With RPBE-D3//r2SCAN+rVV10, we obtain for H2O2 adsorbed on amorphous SiO2 with 4.1 Si-CH3 per nm² (coverage 0.69 per nm², intact) (remark: not checked against measurements; one small patch, and a learned potential made the glass; at best metastable, as a reacted form is lower in r2SCAN+rVV10) an E$_{ads}$ (negative for stable adsorption) of -0.38 eV.